First-principles data

tetragonal MgHf₂ZrN in P4/mmm / DFT-r2SCAN / Hf 5d projected DOS at the Fermi level (states/eV per Hf atom) 0.71 / Zr 4d projected DOS at the Fermi level (states/eV per Zr atom) 0.96 / N 2p projected DOS at the Fermi level (states/eV per N atom) 0.11
CaNiRhGa2 in I-4m2 / DFT-r2SCAN / G 41.5 GPa / Young's modulus E 109 GPa / Poisson's ratio (μ) 0.31 / volumetric mass density 6.55 g/cc / B 94.4 GPa / A^U 0.33
rhombohedral BaSrIrGe in R3m / r2SCAN+rVV10 / G 8.8 GPa / Young's modulus E 23.7 GPa / Poisson's ratio (μ) 0.36 / volumetric mass density 5.90 g/cc / B 24.3 GPa / A^U 8.1
orthorhombic Ta₅Nb₇ in Cmmm / DFT-r2SCAN / Drude plasma energy ħΩ_p 7.40 eV / square root of the mean-square Fermi velocity 5.38 ×10⁵ m/s / ρ0 × λ 5.11 ×10⁻¹⁶ Ω m² / lowest Drude plasma frequency 6.55 eV / largest principal plasma frequency 7.86 eV / product of bulk resistivity and mean free path (ρ0λ) along the optimal axis 4.40 ×10⁻¹⁶ Ω m²
triclinic Ag₂NiPdF₆ in P1̄ / r2SCAN+U / K/μ 4.25 / longitudinal speed of sound 3.51 km s⁻¹ / speed of sound (transverse waves) 1.49 km s⁻¹ / mean sound velocity vm 1.68 km s⁻¹ / Debye temperature TD 211 K / glass limit of κ_lat 0.64 W m⁻¹ K⁻¹
La6NiGa2 in P-62m / DFT-r2SCAN / ε2 at 0.5 eV excluding the intraband (Drude) term 106 / ε2 at 0.75 eV excluding the intraband (Drude) term 91 / ε2 at 1 eV excluding the intraband (Drude) term 60 / ε2 at 1.25 eV excluding the intraband (Drude) term 37 / ε2 at 1.5 eV excluding the intraband (Drude) term 31 / ε2 at 2 eV excluding the intraband (Drude) term 22
tetragonal TmCo₂B₂C in I4/mmm / DFT-r2SCAN / incompressibility 193 GPa
Ti6SnBi in Pm-3 / DFT-r2SCAN / G 56.7 GPa / Young's modulus E 145 GPa / Poisson's ratio (μ) 0.28 / volumetric mass density 6.89 g/cc / B 108 GPa / A^U 0.20
SrGa2Ge2 in Pnma / DFT-r2SCAN / average Bader charge of Sr 1.44 e / average Bader charge of Ga 0.12 e / average Bader charge of Ge -0.84 e
monoclinic Sn₂SiS₄ in P2₁/c / r2SCAN+rVV10 shifted to the HSE06 gap / long-wavelength index of refraction 2.68 / high-frequency dielectric constant 7.17 / refractive index n (λ = 589 nm) 2.93 / birefringence Δn at long wavelengths 0.161 / Δn(589 nm) 0.216 / lowest photon energy with direct absorption coefficient α_dir ≥ 1 μm⁻¹ 2.73 eV
trigonal CaInGaF₆ in P312 / DFT-r2SCAN / valence-band separation Ev1 − Ev2 2.94 eV
orthorhombic YNi₂Al in Pmmn / DFT-r2SCAN / mean Bader atomic volume of yttrium 15.8 Å³ / mean Bader atomic volume of nickel 20.5 Å³ / mean Bader atomic volume of aluminum 9.9 Å³
monoclinic Sc₂NiGe in P2₁/m / DFT-r2SCAN / R at λ = 450 nm 46 % / R at λ = 550 nm 51 % / R at λ = 633 nm 52 % / R at λ = 650 nm 53 %
tetragonal Y₂ScMg₃ in P4/mmm / DFT-r2SCAN / elastic tensor component C11 61.2 GPa / elastic tensor component C12 38.3 GPa / elastic tensor component C13 39.3 GPa / elastic tensor component C33 63.6 GPa / elastic tensor component C44 47.9 GPa / elastic tensor component C66 49.7 GPa
orthorhombic Nd₂MoN₄ in Fddd / DFT-r2SCAN (remark: 4f levels left out) / calculated direct band gap 1.43 eV
KTaV2O8 in Pnma / DFT-r2SCAN / electron mass parallel to the b-axis 2.4 m₀ / electron effective mass along c 3.0 m₀ / me*[100] 6.4 m₀
monoclinic TiV₂O₆ in Cm / r2SCAN+U / number of 3d electrons per titanium atom in filled states 1.9 / Ti 3d-band center vs. VBM (occupied states) -4.72 eV / number of 3d electrons per vanadium atom in filled states 2.9 / V 3d-band center vs. VBM (occupied states) -3.72 eV / number of 2p electrons per oxygen atom in filled states 4.9 / O 2p-band center vs. VBM (occupied states) -4.04 eV
trigonal BiRhTiO₆ in P312 / DFT-HSE06 / calculated Eg (with SOC) 0.00 eV
tetragonal Zr₂Co in I4/mcm / DFT-r2SCAN / number of 4d electrons per zirconium atom in filled states 3.1 / zirconium 4d band centre (filled states only, Fermi level at zero) -1.76 eV / number of 3d electrons per cobalt atom in filled states 7.8 / cobalt 3d band centre (filled states only, Fermi level at zero) -2.15 eV
TlFeF3 in Cmmm / r2SCAN+U / mean Bader atomic volume of thallium 24.8 Å³ / mean Bader atomic volume of iron 9.4 Å³ / mean Bader atomic volume of fluorine 13.0 Å³
triclinic Fe₂Pd₇Pt₂ in P1̄ / DFT-r2SCAN / principal component of the electric field gradient at the iron site -1.18 ×10²¹ V/m² / EFG asymmetry (Fe) 0.69
orthorhombic Ba₂SrSnO in Imma / r2SCAN+rVV10 / volume-normalised absorption cross-section of a small spherical particle in water over 400–700 nm 17 μm²/μm³ / volume-normalised absorption cross-section of a small spherical particle in water over 700–1350 nm 5.2 μm²/μm³
Rb2SrSn2Te4 in C2/m / r2SCAN+rVV10 / number of 4p electrons per rubidium atom in filled states 6.0 / Rb 4p-band center vs. VBM (occupied states) -11.81 eV / number of 5s electrons per tin atom in filled states 1.7 / Sn 5s-band center vs. VBM (occupied states) -6.54 eV / number of 5p electrons per tin atom in filled states 2.2 / number of 5s electrons per tellurium atom in filled states 1.8
monoclinic N₂H₃I₃ in P2₁/m / r2SCAN+rVV10 / energy above hull (E_hull) 397 meV atom⁻¹ / cohesion energy 2.52 eV/atom / volumetric mass density 4.21 g/cc / formation energy with SOC 0.100 eV/atom; vs lab value: N2H3I3 (Pnma): density 3.5 g/cm³ (single crystal), formation enthalpy 146 kJ/mol (298 K)